LC-ωPBE-D3(BJ)/SMD//B3LYP-D4 with no outer waters predicts that the aqueous conversion of [Ge(H3SiO4)2(OH)4]²⁻ (octahedral, singlet, ligand bound by 2 O, protonated at O ×6) to [Ge(H2SiO4)(H3SiO4)(OH)3]²⁻ (trigonal bipyramidal, singlet, ligand bound by 2 O, protonated at O ×5) (balanced by liquid water; ligand, in any protonation state: silicate) (remark: not checked against measurements) has a standard Gibbs free energy change at 25 °C of -8.8 kJ mol⁻¹.
r2SCAN-D4/SMD//B3LYP-D4 with no outer waters predicts that the aqueous conversion of [CeF4(OH)(H2O)2]⁻ (pentagonal bipyramidal, singlet) to [CeF4(OH)(H2O)]⁻ (octahedral, singlet) (balanced with H2O(l)) (remark: not checked against measurements) has a standard Gibbs free energy change at 25 °C of -11.3 kJ mol⁻¹.
r2SCAN-D4/SMD//B3LYP-D4 with no outer waters gives the aqueous conversion of [Ru(SO4)(OH)(H2O)4]⁻ (octahedral, singlet, ligand bound by 1 sulfuryl O) to [Ru(SO4)(OH)(H2O)3]⁻ (octahedral, singlet, ligand bound by 2 sulfuryl O) (balanced by liquid water; ligand, in any protonation state: sulfate) (remark: not checked against measurements) a standard Gibbs free energy change at 25 °C of 14.2 kJ mol⁻¹.
ωB97M-V/SMD//B3LYP-D4 with no outer waters gives the aqueous conversion of [Hf(C7H4O3)(H2O)6]²⁺ (square antiprismatic, singlet, ligand bound by 1 carboxyl O and 1 phenolic O) to [Hf(C7H5O3)(OH)(H2O)4]²⁺ (pentagonal bipyramidal, singlet, ligand bound by 1 carboxyl O and 1 phenolic O, protonated at carboxyl O) (balanced by liquid water; ligand, in any protonation state: salicylate) (remark: not checked against measurements) a standard Gibbs free energy change at 25 °C of -6.7 kJ mol⁻¹.
LC-ωPBE-D3(BJ)/SMD//B3LYP-D4 with no outer waters gives the aqueous conversion of [Ge(C7H4O3)(OH)4]²⁻ (octahedral, singlet, ligand bound by 1 carboxyl O and 1 phenolic O) to [Ge(C7H4O3)(OH)4]²⁻ (trigonal bipyramidal, singlet, ligand bound by 1 phenolic O) (ligand, in any protonation state: salicylate) (remark: not checked against measurements) a standard Gibbs free energy change at 25 °C of 9.2 kJ mol⁻¹.
PBE0-D3(BJ)/SMD//B3LYP-D4 with no outer waters gives the aqueous conversion of [TiO(C2H4O2)2(H2O)3]²⁺ (distorted octahedral, singlet, ligand bound by 2 carboxyl O, protonated at carboxyl O ×2) to [Ti(C2H3O2)(C2H4O2)(OH)(H2O)3]²⁺ (pentagonal bipyramidal, singlet, ligand bound by 3 carboxyl O, protonated at carboxyl O) (balanced by liquid water; ligand, in any protonation state: acetate) (remark: not checked against measurements) a standard Gibbs free energy change at 25 °C of 10.1 kJ mol⁻¹.
ωB97M-V/SMD//B3LYP-D4 with no outer waters gives the aqueous conversion of [Zn(CH2N5)2(OH)(H2O)]⁻ (distorted tetrahedral, singlet, ligand bound by 2 ring N) to [Zn(CH2N5)2(OH)]⁻ (trigonal planar, singlet, ligand bound by 2 ring N) (balanced by liquid water; ligand, in any protonation state: 5-aminotetrazolate) (remark: not checked against measurements) a standard Gibbs free energy change at 25 °C of 17.7 kJ mol⁻¹.
PBE0-D3(BJ)/SMD//B3LYP-D4 with no outer waters gives the aqueous conversion of [Co(C6H18N4)(H2O)2]²⁺ (octahedral, quartet, ligand bound by 4 amine N) to [Co(C6H18N4)(H2O)]²⁺ (trigonal bipyramidal, quartet, ligand bound by 4 amine N) (balanced by liquid water; ligand, in any protonation state: triethylenetetramine) (remark: not checked against measurements) a standard Gibbs free energy change at 25 °C of -2.2 kJ mol⁻¹.
r2SCAN-D4/SMD//B3LYP-D4 with no outer waters gives the aqueous conversion of [La(C3H2O4)2(H2O)7]⁻ (tricapped trigonal prismatic, singlet, ligand bound by 2 carboxyl O) to [La(C3H2O4)2(H2O)4]⁻ (dodecahedral, singlet, ligand bound by 4 carboxyl O) (balanced by liquid water; ligand, in any protonation state: malonate) (remark: not checked against measurements) a standard Gibbs free energy change at 25 °C of -0.8 kJ mol⁻¹.
PBE0-D3(BJ)/SMD//B3LYP-D4 with no outer waters predicts that the aqueous conversion of [Ce(C3H2O4)3(H2O)2]³⁻ (distorted square antiprismatic, doublet, ligand bound by 6 carboxyl O) to [Ce(C3H2O4)3]³⁻ (octahedral, doublet, ligand bound by 6 carboxyl O) (balanced by liquid water; ligand, in any protonation state: malonate) (remark: not checked against measurements) has a standard Gibbs free energy change at 25 °C of -9.8 kJ mol⁻¹.
r2SCAN-D4/SMD//B3LYP-D4 with no outer waters predicts that the aqueous conversion of [Cr(CH3N5)(OH)2(H2O)3]⁺ (octahedral, quartet, ligand bound by 1 ring N, protonated at ring N) to [Cr(CH2N5)(OH)(H2O)4]⁺ (octahedral, quartet, ligand bound by 1 ring N) (balanced by liquid water; ligand, in any protonation state: 5-aminotetrazolate) (remark: not checked against measurements) has a standard Gibbs free energy change at 25 °C of 17.6 kJ mol⁻¹.
r2SCAN-D4/SMD//B3LYP-D4 with no outer waters gives the aqueous conversion of [Mn(SO4)(OH)(H2O)4]⁻ (distorted octahedral, sextet, ligand bound by 1 sulfuryl O) to [Mn(SO4)(OH)(H2O)2]⁻ (tetrahedral, sextet, ligand bound by 1 sulfuryl O) (balanced by liquid water; ligand, in any protonation state: sulfate) (remark: not checked against measurements) a standard Gibbs free energy change at 25 °C of 2.0 kJ mol⁻¹.
r2SCAN-D4/SMD//B3LYP-D4 with no outer waters gives the aqueous conversion of [Fe(C9H6NO)(H2O)4]²⁺ (octahedral, sextet, ligand bound by 1 phenolic O and 1 ring N) to [Fe(C9H6NO)(H2O)3]²⁺ (trigonal bipyramidal, sextet, ligand bound by 1 phenolic O and 1 ring N) (balanced by liquid water; ligand, in any protonation state: 8-hydroxyquinolinate) (remark: not checked against measurements; a ligand is largely a radical, so the oxidation state is only formal) a standard Gibbs free energy change at 25 °C of 38.0 kJ mol⁻¹.
ωB97M-V/SMD//B3LYP-D4 with 12 explicit outer waters and a learned potential's vibrations gives the aqueous conversion of [Zn(C6H15NO3)(H2O)2]²⁺ (octahedral, singlet, ligand bound by 3 alcohol OH and 1 amine N, protonated at coordinated alcohol O ×3) to [Zn(C6H15NO3)(H2O)3]²⁺ (octahedral, singlet, ligand bound by 2 alcohol OH and 1 amine N, protonated at alcohol O and coordinated alcohol O ×2) (balanced by liquid water; ligand, in any protonation state: triethanolamine) (remark: not checked against measurements; unsure by about 10 kJ/mol) a standard Gibbs free energy change at 25 °C of 15.0 kJ mol⁻¹.
r2SCAN-D4/SMD//B3LYP-D4 with no outer waters gives the aqueous conversion of [Ce(C2H3O2)2(OH)(H2O)3] (distorted dodecahedral, doublet, ligand bound by 4 carboxyl O) to [Ce(C2H3O2)2(OH)(H2O)3] (pentagonal bipyramidal, doublet, ligand bound by 3 carboxyl O) (ligand, in any protonation state: acetate) (remark: not checked against measurements; Ce's f orbital was held fixed, which can move it by several kJ/mol) a standard Gibbs free energy change at 25 °C of 5.3 kJ mol⁻¹.
ωB97M-V/SMD//B3LYP-D4 with no outer waters gives the aqueous conversion of [Hf(C5H7NO4)(OH)2(H2O)2] (distorted pentagonal bipyramidal, singlet, ligand bound by 1 amine N and 2 carboxyl O) to [Hf(C5H8NO4)(OH)3(H2O)] (octahedral, singlet, ligand bound by 2 carboxyl O, protonated at amine N) (balanced by liquid water; ligand, in any protonation state: L-glutamate) (remark: not checked against measurements) a standard Gibbs free energy change at 25 °C of 5.6 kJ mol⁻¹.